## Ba8As5F (space group I-4)
r²SCAN+rVV10 results
electron density of states mass: 0.56 m_e
effective density of conduction states at 300 K: 1e+19 per cm³
distance to the next conduction band: 0.20 eV
hole mass: 0.84 m_e
hole density of states mass: 2.0 m_e
effective density of valence states at 300 K: 7e+19 per cm³

## BaSr2Ge3O9 (space group P-1)
r²SCAN results
electron density of states mass: 0.44 m_e
effective density of conduction states at 300 K: 7.2e+18 per cm³
distance to the next conduction band: 1.30 eV
hole mass: 3.8 m_e
hole density of states mass: 6.4 m_e
effective density of valence states at 300 K: 4e+20 per cm³

## FeIn2AlO6 (space group R3)
r²SCAN+U results
electron density of states mass: 6.0 m_e
effective density of conduction states at 300 K: 3.7e+20 per cm³
distance to the next conduction band of its spin: 0.01 eV
hole mass: 5.1 m_e
hole density of states mass: 9.7 m_e
effective density of valence states at 300 K: 7.6e+20 per cm³

## BaZnTe2O7 (space group Ama2)
r²SCAN results
electron density of states mass: 3.0 m_e
effective density of conduction states at 300 K: 1.3e+20 per cm³
distance to the next conduction band: 0.69 eV
hole mass: 1.6 m_e
hole density of states mass: 3.7 m_e
effective density of valence states at 300 K: 1.8e+20 per cm³

## SrMgOsO6 (space group P312)
r²SCAN results
electron density of states mass: 1.1 m_e
effective density of conduction states at 300 K: 3e+19 per cm³
distance to the next conduction band: 0.50 eV
hole mass: 7.3 m_e
hole density of states mass: 16 m_e
effective density of valence states at 300 K: 1.6e+21 per cm³

## Tm2SiI2 (space group R-3m)
r²SCAN+rVV10 results
electron density of states mass: 1.6 m_e
effective density of conduction states at 300 K: 5.2e+19 per cm³
distance to the next conduction band: 2.61 eV
hole mass: 0.81 m_e
hole density of states mass: 1.8 m_e
effective density of valence states at 300 K: 6e+19 per cm³

## FrGeAt3 (space group R3m)
r²SCAN+rVV10 results
electron density of states mass: 0.49 m_e
effective density of conduction states at 300 K: 8.5e+18 per cm³
distance to the next conduction band: 0.30 eV
hole mass: 0.17 m_e
hole density of states mass: 0.19 m_e
effective density of valence states at 300 K: 2e+18 per cm³

## AgCm2Cl8 (space group C2/m)
r²SCAN+rVV10 results
electron density of states mass: 4.4 m_e
effective density of conduction states at 300 K: 2.3e+20 per cm³
distance to the next conduction band of its spin: 4.45 eV
distance to the conduction bottom of the other spin: 2.79 eV
hole mass: 5.9 m_e
hole density of states mass: 5.0 m_e

## LiB(OH)4 (space group Pbca)
r²SCAN results
electron density of states mass: 0.57 m_e
effective density of conduction states at 300 K: 1.1e+19 per cm³
distance to the next conduction band: 1.30 eV
hole mass: 12 m_e
hole density of states mass: 11 m_e
effective density of valence states at 300 K: 8.9e+20 per cm³

## CsInUBr6 (space group P-31c)
r²SCAN+U results
electron density of states mass: 14 m_e
effective density of conduction states at 300 K: 1.4e+21 per cm³
distance to the next conduction band of its spin: 0.00 eV
distance to the conduction bottom of the other spin: 0.99 eV
hole mass: 4.7 m_e
hole density of states mass: 3.2 m_e

## Cs2LiPa2Se6 (space group C2/m)
r²SCAN+rVV10 results
electron density of states mass: 9.7 m_e
effective density of conduction states at 300 K: 7.6e+20 per cm³
distance to the next conduction band of its spin: 0.00 eV
distance to the conduction bottom of the other spin: 0.26 eV
hole mass: 39 m_e
hole density of states mass: 11 m_e

## Li2ThS3 (space group C2/m)
r²SCAN results
electron density of states mass: 1.1 m_e
effective density of conduction states at 300 K: 3.1e+19 per cm³
distance to the next conduction band: 0.33 eV
hole mass: 1.3 m_e
hole density of states mass: 2.7 m_e
effective density of valence states at 300 K: 1.1e+20 per cm³

## Ba2CmWO6 (space group C2/m)
r²SCAN+U results
electron density of states mass: 1.5 m_e
effective density of conduction states at 300 K: 4.4e+19 per cm³
distance to the next conduction band of its spin: 0.04 eV
hole mass: 1.8 m_e
hole density of states mass: 2.9 m_e
effective density of valence states at 300 K: 1.2e+20 per cm³

## InBO2 (space group P4_1)
r²SCAN results
electron density of states mass: 1.3 m_e
effective density of conduction states at 300 K: 3.8e+19 per cm³
distance to the next conduction band: 0.17 eV
hole mass: 4.8 m_e
hole density of states mass: 10 m_e
effective density of valence states at 300 K: 8.1e+20 per cm³

## Fe2IrCl8 (space group Cm)
r²SCAN+U+rVV10 results
electron density of states mass: 15 m_e
effective density of conduction states at 300 K: 1.5e+21 per cm³
distance to the next conduction band of its spin: 0.10 eV
hole mass: 34 m_e
hole density of states mass: 12 m_e
effective density of valence states at 300 K: 9.9e+20 per cm³

## CsCe2CuS4 (space group Cmcm)
r²SCAN+rVV10 results
electron density of states mass: 0.84 m_e
effective density of conduction states at 300 K: 1.9e+19 per cm³
distance to the next conduction band of its spin: 0.12 eV
distance to the conduction bottom of the other spin: 0.11 eV
hole density of states mass: 18 m_e
effective density of valence states at 300 K: 1.8e+21 per cm³

## ZnSbF7 (space group Imma)
r²SCAN results
electron density of states mass: 0.74 m_e
effective density of conduction states at 300 K: 1.6e+19 per cm³
distance to the next conduction band: 1.37 eV
hole mass: 2.1 m_e
hole density of states mass: 2.5 m_e
effective density of valence states at 300 K: 1e+20 per cm³

## CaSc2Se4 (space group Fd-3m)
r²SCAN+rVV10 results
electron density of states mass: 1.1 m_e
effective density of conduction states at 300 K: 2.8e+19 per cm³
distance to the next conduction band: 0.00 eV
hole mass: 2.1 m_e
hole density of states mass: 6.1 m_e
effective density of valence states at 300 K: 3.8e+20 per cm³

## RbV2O6H (space group C2/c)
r²SCAN results
electron density of states mass: 7.8 m_e
effective density of conduction states at 300 K: 5.4e+20 per cm³
distance to the next conduction band: 0.00 eV
hole mass: 15 m_e
hole density of states mass: 20 m_e
effective density of valence states at 300 K: 2.2e+21 per cm³

## Zn2FeSbO6 (space group P21/m)
r²SCAN+U results
electron density of states mass: 0.33 m_e
effective density of conduction states at 300 K: 4.7e+18 per cm³
distance to the next conduction band of its spin: 0.20 eV
hole mass: 3.9 m_e
hole density of states mass: 7.9 m_e
effective density of valence states at 300 K: 5.6e+20 per cm³

## RbCuIrCl6 (space group C2)
r²SCAN+rVV10 results
electron density of states mass: 10 m_e
effective density of conduction states at 300 K: 8.2e+20 per cm³
distance to the next conduction band of its spin: 2.03 eV
distance to the conduction bottom of the other spin: 2.05 eV
hole mass: 7.5 m_e
hole density of states mass: 5.2 m_e

## Hg3As2Br2 (space group P-1)
r²SCAN+rVV10 results
electron density of states mass: 0.56 m_e
effective density of conduction states at 300 K: 1.1e+19 per cm³
distance to the next conduction band: 0.88 eV
hole mass: 0.51 m_e
hole density of states mass: 1.1 m_e
effective density of valence states at 300 K: 3e+19 per cm³

## Ra4Cu2Sc2O9 (space group Fmmm)
r²SCAN results
electron density of states mass: 13 m_e
effective density of conduction states at 300 K: 1.2e+21 per cm³
distance to the next conduction band of its spin: 0.00 eV
hole mass: 2.7 m_e
hole density of states mass: 5.1 m_e
effective density of valence states at 300 K: 2.9e+20 per cm³

## Gd2WO6 (space group P2_12_12_1)
r²SCAN results
electron density of states mass: 11 m_e
effective density of conduction states at 300 K: 8.5e+20 per cm³
distance to the next conduction band of its spin: 0.00 eV
hole mass: 15 m_e
hole density of states mass: 14 m_e
effective density of valence states at 300 K: 1.3e+21 per cm³